First-principles data

| crystal | theory | remark | result |
|---|---|---|---|
| non-crystalline SiTeSe (atomic ratio Si:Te:Se = 5:49:46) | r2SCAN+rVV10 | a learned potential made the glass | average Z*(Se) -1.06 e; average Z*(Si) 2.50 e; average Z*(Te) 0.75 e |
| non-crystalline BN:H (49 at.% B, 21 at.% N and 30 at.% H, ρ = 2.651 g/cm³) | r2SCAN+rVV10 | a learned potential made the glass; the glass is under strong stress | average Z*(B) 0.86 e; average Z*(H) 0.04 e; average Z*(N) -2.11 e |
| non-crystalline Al18Si9B7.1Zr3.4O62.5 | r2SCAN+rVV10 | a learned potential made the glass | average Z*(Al) 2.78 e; average Z*(B) 2.24 e; average Z*(O) -1.75 e; average Z*(Si) 3.22 e; average Z*(Zr) 4.29 e |
| non-crystalline Ti17La12.4Hf6O64.6 | r2SCAN+rVV10 | a learned potential made the glass | average Z*(Hf) 4.98 e; average Z*(La) 4.38 e; average Z*(O) -2.52 e; average Z*(Ti) 4.64 e |
| non-crystalline Zr28.8Ba6.8O64.4 | r2SCAN+rVV10 | a learned potential made the glass | average Z*(Ba) 2.86 e; average Z*(O) -2.54 e; average Z*(Zr) 5.00 e |
| amorphous Si65Mg35 oxynitride with 56% N | r2SCAN+rVV10 | a learned potential made the glass | average Z*(Mg) 2.08 e; average Z*(N) -2.28 e; average Z*(O) -1.93 e; average Z*(Si) 3.09 e |
| non-crystalline GeAsSe (atomic ratio Ge:As:Se = 44:24:32) | r2SCAN+rVV10 | a learned potential made the glass | average Z*(As) -0.47 e; average Z*(Ge) 1.62 e; average Z*(Se) -1.91 e |
| non-crystalline Ga25.7Al11.5Sn2.4O60.5 | r2SCAN+rVV10 | a learned potential made the glass | average Z*(Al) 2.88 e; average Z*(Ga) 2.95 e; average Z*(O) -1.96 e; average Z*(Sn) 3.94 e |
| non-crystalline Si–Al–O–N (31.6 at.% Si, 7.9 at.% Al, 31.5 at.% O and 29 at.% N) | r2SCAN+rVV10 | a learned potential made the glass | average Z*(Al) 2.79 e; average Z*(N) -2.22 e; average Z*(O) -1.88 e; average Z*(Si) 3.21 e |
| amorphous Si70Na30 oxide | r2SCAN+rVV10 | a learned potential made the glass | average Z*(Na) 1.06 e; average Z*(O) -1.60 e; average Z*(Si) 3.09 e |
| non-crystalline Si22.6K9.4Mg9O58.9 | r2SCAN+rVV10 | a learned potential made the glass | average Z*(K) 1.18 e; average Z*(Mg) 1.93 e; average Z*(O) -1.63 e; average Z*(Si) 3.00 e |
| non-crystalline La–Hf–O–N (28.2 at.% La, 10.4 at.% Hf, 57.7 at.% O and 3.7 at.% N) | r2SCAN+rVV10 | a learned potential made the glass | average Z*(Hf) 4.63 e; average Z*(La) 4.11 e; average Z*(N) -3.13 e; average Z*(O) -2.65 e |